Computed values

Q: What does PBEsol give for Cu in place of Si at the WSi2(110) (tetragonal) / TiN(111) (Ti-terminated) coincidence interface (areal solute density 1/0.71 nm⁻², commensurate 4:9 surface cells, θ = 0.2°, ε(TiN) = 1.2%, 0.4%) (remark: not checked against measurements; an idealized interface, with no sites tried inside the TiN)?
A: The segregation energy from a substitutional site in bulk WSi2 (negative if bound) (most stable site) is 0.00 eV.